We ran BLYP on rocksalt HfN (001) (Fm3̄m, cubic) (9.0 Å slab) (remark: doubtful: it includes the strain energy of another functional's geometry) and found that its surface energy per unit area is 1.18 J/m². We ran PBEsol on ordered ZnS₀.₅Se₀.₅ (101̄0) (P6₃mc, hexagonal) (3.4 Å slab) (remark: doubtful: it includes the strain energy of another functional's geometry) and found that its surface energy per unit area is 0.34 J/m². We ran PBE on the (010) face of cobalt nickel boride (CoNiB) (Ima2, orthorhombic) (5.0 Å slab) and found that its surface energy per unit area is 2.68 J/m². We ran LDA on intermetallic YSc (112̄0) (P6̄m2, hexagonal) (6.9 Å slab) (remark: doubtful: it includes the strain energy of another functional's geometry) and found that its surface energy per unit area is 1.25 J/m². When the (010) face of platinum nickel germanide (PtNiGe₂) (P2₁/c, monoclinic) (11.9 Å slab) is calculated with PBE (remark: doubtful: it includes the strain energy of another functional's geometry), the surface energy per unit area is 0.95 J/m². We ran PBEsol on the (111) face of cuprite (Cu₂O) (7.5 Å slab) (remark: doubtful: it includes the strain energy of another functional's geometry) and found that its surface energy per unit area is 0.94 J/m². When L12 Au₃Ag (111) (9.4 Å slab) is calculated with PBEsol, the surface energy per unit area is 1.03 J/m². We ran PET-MAD-S 1.6+D3(BJ) (machine-learned potential) on InBPSb (112̄0) (P3m1, trigonal) (3.9 Å slab) and found that its surface energy per unit area is 0.68 J/m². We ran MACE-MPA-0 (machine-learned potential) on the (100) face of titanium silicide (TiSi) (Cmmm, orthorhombic) (7.2 Å slab) and found that its surface energy per unit area is 1.78 J/m². We ran AM05 on intermetallic TiWRuCu (110) (P4mm, tetragonal) (4.4 Å slab) (remark: doubtful: it includes the strain energy of another functional's geometry) and found that its surface energy per unit area is 2.27 J/m². We ran PET-OMat-S (machine-learned potential) on hexagonal MoP (112̄0) (9.6 Å slab) and found that its surface energy per unit area is 2.29 J/m². When the (112̄0) face of indium gallium aluminum arsenide (In₂GaAl₂As₅) (R3m, rhombohedral) (8.3 Å slab) is calculated with PET-OMat-S (machine-learned potential), the surface energy per unit area is 0.51 J/m². When Mo (110) (Im3̄m, cubic) (15.5 Å slab) is calculated with MACE-MPA-0 (machine-learned potential), the surface energy per unit area is 2.76 J/m². In experiments on Mo (Im-3m), the mean surface energy is 1.96 J/m² (at melting point). We ran PBE on marcasite-type RuAs₂ (100) (11.0 Å slab) and found that its surface energy per unit area is 1.95 J/m². When the (001) face of lutetium silver selenide (LuAgSe₂) (P2₁2₁2₁, orthorhombic) (20.1 Å slab) is calculated with MACE-MPA-0 (machine-learned potential), the surface energy per unit area is 0.44 J/m². We ran PBE on the (010) face of cobalt hafnium zirconium silicide (Co₄HfZrSi₄) (C2/m, monoclinic) (7.5 Å slab) and found that its surface energy per unit area is 2.57 J/m². When Si₂CGe (112̄0) (P3m1, trigonal) (3.5 Å slab) is calculated with PBE, the surface energy per unit area is 0.31 J/m². We ran PBE on the (001) surface of Si2C (Fd-3m) (8.1 Å film) (remark: doubtful: it includes the strain energy of another functional's geometry) and found that its surface energy per unit area is 0.67 J/m². We ran PBE+D3 on CuPt-ordered In₀.₅Ga₀.₅Sb (112̄0) (9.1 Å slab) (remark: doubtful: it includes the strain energy of another functional's geometry) and found that its surface energy per unit area is 0.50 J/m². When intermetallic PdPb₂ (101) (I4/mcm, tetragonal) (8.9 Å slab) is calculated with PET-OMAD-S (machine-learned potential), the surface energy per unit area is 0.55 J/m². We ran PBE on the (110) face of molybdenum boride (MoB₄) (Immm, orthorhombic) (12.6 Å slab) (remark: doubtful: it includes the strain energy of another functional's geometry) and found that its surface energy per unit area is 1.97 J/m². When chalcopyrite CuGaTe₂ (110) (8.6 Å slab) is calculated with PET-OMAD-S (machine-learned potential), the surface energy per unit area is 0.36 J/m². When the (11-20) surface of PbSi9 (R3m) (7.9 Å film) is calculated with r2SCAN, the surface energy per unit area is 1.33 J/m². When the (010) surface of Sr2CuO3 (Immm) (6.0 Å film) is calculated with PBE, the surface energy per unit area is 1.02 J/m². We ran MACE-MPA-0+D3(BJ) (machine-learned potential) on t-ZrO₂ (100) (5.4 Å slab) and found that its surface energy per unit area is 1.85 J/m². In experiments on ZrO2 (tetragonal, P42/nmc), the mean surface energy is 0.9 J/m² (powder, nanostructure, surface enthalpy, nanocrystalline, area from XRD crystallite size, oxide melt solution calorimetry). We ran revTPSS on SiO₂ (100) (P2₁, monoclinic) (13.1 Å slab) (remark: doubtful: it includes the strain energy of another functional's geometry) and found that its surface energy per unit area is 1.84 J/m². As measured, SiO2 (phase not stated) has a mean surface energy of 0.2577 J/m² (powder, filler surface in air, sum of dispersion and polar components, gravimetric wetting measurement). We ran PBE on intermetallic BaHg (110) (Pm3̄m, cubic) (8.7 Å slab) (remark: doubtful: it includes the strain energy of another functional's geometry) and found that its surface energy per unit area is 0.40 J/m². When InGaPSb (112̄0) (R3m, rhombohedral) (6.4 Å slab) is calculated with PBEsol (remark: doubtful: it includes the strain energy of another functional's geometry), the surface energy per unit area is 0.47 J/m². When B₃As₂Sb (100) (Imm2, orthorhombic) (6.9 Å slab) is calculated with revPBE (remark: doubtful: it includes the strain energy of another functional's geometry), the surface energy per unit area is 1.16 J/m². We ran vdW-DF-C09 on ordered Ta₀.₅Nb₀.₅N (100) (Imm2, orthorhombic) (8.9 Å slab) (remark: doubtful: it includes the strain energy of another functional's geometry) and found that its surface energy per unit area is 3.70 J/m². When B20 NiSi (001) (P2₁3, cubic) (8.9 Å slab) is calculated with PBEsol, the surface energy per unit area is 1.09 J/m². When intermetallic Ni₂In₃ (0001) (P3̄m1, trigonal) (15.8 Å slab) is calculated with LDA (remark: doubtful: it includes the strain energy of another functional's geometry), the surface energy per unit area is 1.36 J/m².